DFT results

We ran PBE+D3 on Cd₄Mg₃SeTe₆ [No. 8] and found that its formation energy per atom is -0.60 eV per atom.

When In₆IrGe₂O₈ [No. 225] is calculated with SCAN (remark: doubtful: it includes the strain energy of another functional's geometry), the formation energy per atom is -1.45 eV per atom.

We ran r2SCAN on HgPdP₄ [No. 7] (remark: doubtful: it includes the strain energy of another functional's geometry) and found that its formation energy per atom is -0.06 eV per atom.

When ScBe₅ [No. 191] is calculated with vdW-DF-cx, the formation energy per atom is -0.24 eV per atom.

When NbYCaBaO₆ [No. 216] is calculated with PBE, the formation energy per atom is -3.02 eV per atom.

We ran PBE+U on Ni₂V₄O₉F₃ [No. 38] and found that its formation energy per atom is -2.29 eV per atom.

We ran r2SCAN on NiTiLa₂O₆ [No. 225] and found that its formation energy per atom is -3.19 eV per atom.

We ran PBEsol on zinc manganite [No. 88] (remark: not the ground state) and found that its formation energy per atom is -1.63 eV per atom. In experiments on ZnMn2O4 (hetaerolite, I41/amd), the formation enthalpy is -1337 kJ/mol (298.15 K).

When ordered WS₁.₅Se₀.₅ [No. 156] is calculated with MS2 (remark: doubtful: it includes the strain energy of another functional's geometry), the formation energy per atom is -0.76 eV per atom.

When wurtzite indium antimonide [No. 186] is calculated with PBE, the formation energy per atom is -0.11 eV per atom. Experiment gives InSb (cubic, F-43m) a formation enthalpy of -30.5 kJ/mol (298 K).

When Co₃HfP₂ [No. 191] is calculated with PBE, the formation energy per atom is -0.69 eV per atom.

When Pb₃SSe₂ [No. 164] is calculated with PBEsol, the formation energy per atom is -0.54 eV per atom.

We ran PBEsol on K5NaSe3 [P-62m] (remark: doubtful: it includes the strain energy of another functional's geometry) and found that its formation energy per atom is -0.91 eV per atom.

When TaScSn₂O₆ [No. 123] is calculated with LDA, the formation energy per atom is -2.59 eV per atom.

We ran r2SCAN on magnesium germanium nitride [No. 156] (remark: doubtful: two programs disagree under PBEsol) and found that its formation energy per atom is -0.55 eV per atom.

When AlB₅N₄Sb₂ [No. 8] is calculated with LDA, the formation energy per atom is -0.47 eV per atom.

We ran rSCAN on W3MoS3Se5 [P3m1] (remark: doubtful: it includes the strain energy of another functional's geometry) and found that its formation energy per atom is -0.75 eV per atom.

When InBiO₂S [No. 107] is calculated with SevenNet-0 (machine-learned potential), the formation energy per atom is -1.02 eV per atom.

When GaCu₃Mn₂ [No. 194] is calculated with PBE, the formation energy per atom is 0.00 eV per atom.

When ZrSiC₂ [No. 156] (P3m1 order with 12% unlike pairs) is calculated with PBE, the formation energy per atom is -0.10 eV per atom.

We ran rVV10 on SnWTe₄ [No. 156] and found that its formation energy per atom is 0.16 eV per atom.

When Hf₂LaKO₆ [No. 25] is calculated with r2SCAN, the formation energy per atom is -3.65 eV per atom.

When tetragonal tungsten trioxide [No. 129] is calculated with LDA, the formation energy per atom is -2.45 eV per atom. Experimentally, WO3 (P21/c) has a formation enthalpy of -200 kcal/mol.

When Al3B3N5Sb [Amm2] is calculated with r2SCAN, the formation energy per atom is -0.36 eV per atom.

When RbSe₄I [No. 216] is calculated with PBEsol (remark: doubtful: it includes the strain energy of another functional's geometry), the formation energy per atom is 0.15 eV per atom.

When TiZrSr₂O₆ [No. 87] is calculated with LDA (remark: doubtful: it includes the strain energy of another functional's geometry), the formation energy per atom is -3.63 eV per atom.

We ran SevenNet-l3i5 (machine-learned potential) on SnPd₂Ag [No. 160] and found that its formation energy per atom is -0.35 eV per atom.

When Mg₃Cd₅S₇Se [No. 160] is calculated with LAK (remark: doubtful: it includes the strain energy of another functional's geometry), the formation energy per atom is -1.19 eV per atom.

When ordered Ge₀.₂₅Si₀.₇₅O₂ [No. 42] is calculated with PBE (remark: doubtful: it includes the strain energy of another functional's geometry), the formation energy per atom is -2.35 eV per atom.

When AlGaIn₂Sb₄ [No. 115] is calculated with PBE, the formation energy per atom is -0.13 eV per atom.

When ReNbW₂S₈ [No. 156] is calculated with PBE+D3(BJ), the formation energy per atom is -0.88 eV per atom.

We ran MACE-MPA-0 (machine-learned potential) on Ba4PbZr5O15 [Cmmm] and found that its formation energy per atom is -3.21 eV per atom.